formula & system & method & remark & result \\
\hline
substitutional Ga on an Si site near the amorphous SiO$_{2}$/amorphous InGaZnO$_{4}$ interface & 1.8 Å into the amorphous SiO2 from interface 2, at a site bonded to 4 O & hybrid DFT (HSE06) & one site in one model; involves a charge at which the stack's own anions bond to each other; not converged with the cell's size; this method missed its lab check; includes rebonding & mass-weighted displacement ΔQ between the charge states (+1/-1) 14.7 amu^½ Å \\
O vacancy near the amorphous ZrO$_{2}$/amorphous SiO$_{2}$ interface & 3.0 Å into the amorphous ZrO2 from interface 2, at a site bonded to 4 Zr & HISS & one site in one model; the glass itself may hold the carrier; a lower structure may be missing; the same calculation in HSE06 missed its lab check & transition level above valence band of amorphous ZrO2 (+2/0) 5.49 eV \\
amorphous 1:2:1 indium-gallium-zinc oxide & O atom (bonded to 2 In and 1 Zn; 3.32 Å from the defect) at an O vacancy holding one H (charge +1; as H on metal; the missing O was bonded to 2 In and 1 Ga; nearest metals Ga at 1.9 Å, In at 2.3 Å, In at 2.3 Å, Zn at 3.0 Å and In at 3.7 Å) & LAK on r2SCAN geometries & such values missed their lab check; a learned potential made the glass & quadrupole coupling C_Q of ¹⁷O -4.57 MHz \\
H$_{3}$O⁺-assisted hydrolysis of Si(OSiH$_{3}$)(OH)$_{2}$–OSiH$_{3}$ (a cluster mimicking SiO$_{2}$) at the Si–O bond in water & 2 further explicit waters, etchant at 1 mol/L, associative path & ωB97M-V/C-PCM//B3LYP-D4 & this method missed its lab check; the change with temperature is unreliable; probably too high, as the hydronium must stay beside the bond & log10 of the Eyring rate per bond in s⁻¹ (80 °C, 1 mol/L of etchant) -0.7; log10 of the Eyring rate per bond in s⁻¹ (160 °C, 1 mol/L of etchant) 0.1 \\
Al diffusion along the (10-11)[1-210] symmetric tilt grain boundary in hcp Ru & - & RPBE & the same calculation in r2SCAN missed its lab check & segregation energy from its most stable site in bulk Ru (negative if bound) -0.46 eV \\
Al(CH$_{3}$)BrCl adsorbed on Al-terminated D023-ZrAl$_{3}$(110) & - & rev-vdW-DF2 & - & shortest bond from adsorbate Al to surface Zr 2.92 Å; shortest bond from adsorbate Al to surface Al 2.98 Å; shortest bond from adsorbate Br to surface Al 2.49 Å; shortest bond from adsorbate Cl to surface Al 2.35 Å; Al-Br bond length within the adsorbate 2.64 Å; Al-C bond length within the adsorbate 1.97 Å \\
hydroxylated α-Al2O3(0001), with 15.3 bridging OH per nm² & band of the bend of OH bonded to two Al and Ru (the lower in wavenumber of 2 such; one mode per cell) at the reacting site after the step Ru(dmbd)(CO)3 → Ru(dmbd)(CO)2* + CO (dmbd = 2,3-dimethylbutadiene), 1.4 nm² cell & r2SCAN+rVV10 & such values missed their lab check in r2SCAN+rVV10; the product may have lower forms & harmonic wavenumber 870 cm-1 \\
amorphous In-Ga oxide (In:Ga = 1:2) & O atom (bonded to 1 In and 2 Ga; 3.49 Å from the defect) at an O vacancy holding one H (charge -1; as H on metal; the missing O was bonded to 3 Ga; nearest metals Ga at 1.6 Å, In at 2.2 Å, Ga at 2.3 Å, Ga at 2.9 Å and Ga at 3.4 Å) & DFT (r2SCAN) & such values missed their lab check; a learned potential made the glass; metals trap two of the electrons, and in HSE06 such forms are almost never as stable as charge +1 & quadrupole coupling C_Q of ¹⁷O 5.23 MHz; field-gradient asymmetry η 0.30 \\
amorphous In-Ga-Zn oxide (In:Ga:Zn = 2:1:3) & O atom (neighbours Ga at 1.84 Å (which has 4 O), Zn at 2.01 Å (3 O), Zn at 2.07 Å (4 O), In at 2.23 Å (6 O); 2.29 Å from the defect) at an O vacancy (charge +2; the missing O was bonded to 1 Ga and 2 Zn; nearest metals Zn at 2.0 Å, Ga at 2.4 Å, Zn at 2.7 Å, Zn at 2.8 Å and Ga at 3.3 Å) & LAK ΔSCF on r2SCAN geometries & not checked against measurements; a learned potential made the glass; includes a lasting rearrangement of the glass; without the cell's charged background, about 0.2 eV higher per unit of positive charge & core-level O 1s binding-energy shift (relative to its element's mean in the defect-free film) 0.47 eV \\
one additional S atom incorporated in an amorphous Ta$_{4}$N$_{5}$ matrix & in one cell, at the highest saddle of the easiest endless path, with nearby atoms N 1.60, Ta 2.45, Ta 2.47, Ta 2.66, Ta 2.92, Ta 3.12 Å away, without zero-point energy & PBEsol on rescaled r2SCAN geometries & not checked against measurements; for H in metallic glasses such barriers are mostly above the measured ones; a learned potential made the glass & activation energy of permeation (per atom, from triplet S2 gas) 2.26 eV \\
wurtzite gallium nitride & V$_\text{Ga}$-B$_\text{Ga}$ complex, charge -1, C1 symmetry, atom: the defect's B, with 4 N as neighbours & DFT (r2SCAN) & - & on-site force constant (stiffest axis, with all other atoms held) 19.1 eV/Å²; on-site force constant (middle axis, with all other atoms held) 16.0 eV/Å²; on-site force constant (softest axis, with all other atoms held) 13.9 eV/Å² \\
polar orthorhombic (Pca21) Hf0.5Zr0.5O2 with La on 6.25% of the cation sites and Ta on 6.25% of the cation sites & (001) film at +2% biaxial strain, one quasi-random Hf14Zr14La2Ta2O64 cell, uniform polarization reversal with oxygen crossing the cation planes, through Pbcm & r2SCAN+rVV10 & - & mean travel of the anions relative to the cations 0.761 Å; effective charge of an anion over its travel -2.08 e \\